Simulation summary

Q: What does PBE give for the Ni-Pd-Sn compound Ni2PdSn in Fm-3m, cubic?
A: The total DOS at the Fermi energy is 0.617 states/eV per atom, the mean Fermi velocity ⟨v_F⟩ is 5.592 10⁵ m/s, the C11 is 152.3 GPa, the C12 is 161.5 GPa and the C44 is 85.60 GPa.

Q: What does AM05 give for the cobalt nickel silicide CoNi3Si4 in R3, rhombohedral?
A: The total DOS at the Fermi energy is 0.237 states/eV per atom.

Task: estimate the PBEsol result for ordered MoGe0.5Sn0.5 in P-6m2, hexagonal (pressurized to 4 GPa) (remark: doubtful).
Answer: total DOS at the Fermi energy 0.766 states/eV per atom and mean Fermi velocity ⟨v_F⟩ 2.728 10⁵ m/s

Task: estimate the PBE result for the titanium niobium oxide TiNbO4 in Cmmm, orthorhombic.
Answer: total DOS at the Fermi energy 0.639 states/eV per atom

Task: estimate the PBEsol result for L10 NiFe in P4/mmm, tetragonal (pressurized to 5 GPa).
Answer: total DOS at the Fermi energy 0.602 states/eV per atom, mean Fermi velocity ⟨v_F⟩ 4.752 10⁵ m/s, electron spin polarization in an energy window around E_F -23.98 % and maximum local spin moment 2.490 μB
In the lab, Fe0.5Ni0.5 (alloy, Fm-3m) at ambient pressure shows an ordered moment of 2.54 μB (single crystal, for Fe, 300 K, disordered, neutron scattering).

Task: estimate the LDA result for the iridium carbide Ir4C in Pm-3m, cubic.
Answer: total DOS at the Fermi energy 1.219 states/eV per atom

Task: estimate the revPBE result for VW in Cmmm.
Answer: total DOS at the Fermi energy 0.991 states/eV per atom and mean Fermi velocity ⟨v_F⟩ 4.574 10⁵ m/s

Task: estimate the SCAN result for Ge3Sn3Si2 in Cm (at 1.5 GPa).
Answer: total DOS at the Fermi energy 0.020 states/eV per atom

Task: estimate the vdW-DF-cx result for the manganese bismuth arsenide Mn4Bi3As in P-6m2, hexagonal.
Answer: total DOS at the Fermi energy 0.487 states/eV per atom, electron spin polarization in an energy window around E_F 3.18 % and maximum local spin moment 3.472 μB

Q: What does LAK give for TiVSi2 in Cmmm?
A: The total DOS at the Fermi energy is 0.582 states/eV per atom and the mean Fermi velocity ⟨v_F⟩ is 3.880 10⁵ m/s.

Task: estimate the PBEsol result for Cs2FeCl4 in I4/mmm.
Answer: total DOS at the Fermi energy 0.933 states/eV per atom, electron spin polarization in an energy window around E_F -100 % and maximum local spin moment 3.414 μB

Q: What does PBE give for the lanthanum platinum indium silicide LaPtInSi2 in Pmm2, orthorhombic (uniaxially strained by +2% along [100])?
A: The total DOS at the Fermi energy is 0.377 states/eV per atom, the strain energy E_s is 1.681 meV per atom and the uniaxial normal stress (compression negative) is 1.452 GPa.

Q: What does PBEsol give for GdCu5 in P6/mmm (-1% biaxial strain in the (0001) plane)?
A: The total DOS at the Fermi energy is 0.580 states/eV per atom, the electron spin polarization in an energy window around E_F is 7.12 % and the half-trace of the in-plane stress tensor (compression negative) is -1.877 GPa.

Q: What does PBEsol give for the bismuth ruthenium iron oxide Bi2RuFeO6 in R3, rhombohedral (ε_biax = +3% in the (0001) plane, all other strains zero) (remark: doubtful)?
A: The total DOS at the Fermi energy is 0.669 states/eV per atom and the electron spin polarization in an energy window around E_F is 31.06 %.

Q: What does PBEsol give for VO2 in P3121?
A: The total DOS at the Fermi energy is 0.344 states/eV per atom, the electron spin polarization in an energy window around E_F is 98.65 % and the maximum local spin moment is 1.126 μB.

Task: estimate the AM05 result for the hafnium molybdenum nitride HfMoN2 in P-3m1, trigonal.
Answer: total DOS at the Fermi energy 0.238 states/eV per atom and mean Fermi velocity ⟨v_F⟩ 3.936 10⁵ m/s